Crystal, Space group, Case, Functional, Result
4H-BaRuO3, -, "+3% biaxial strain in the (0001) plane, other dimensions held", PBEsol, calculated band gap 0.00 eV
cubic Sr2TiSnO6, Fm-3m, -2% biaxial strain in the (001) plane, PBEsol, volume 12.3 Å³ per atom
orthorhombic TaW2MoS8, Pmm2, +2.25% shear strain between [100] and [001], PBE+D3(BJ), density of states within about 0.4 eV of the Fermi level 0.218 states/eV per atom; energy relative to the unstrained cell 2.428 meV/atom; shear stress 1.981 GPa
NiCo3Si8, R-3m, at 7.5 GPa, PBEsol, density of states within about 0.4 eV of the Fermi level 0.258 states/eV per atom